Simulation summary

V_O defect in the interface region of SiO₂ on Si(111), 0.6 Å deep in the a-SiO₂ layer measured from interface 1, bonded to 2 Si | r²SCAN (remark: one site in one model; one charge is only metastable; the same calculation in HSE06 missed its lab check) | transition level above valence band of Si (+1/0) -1.15 eV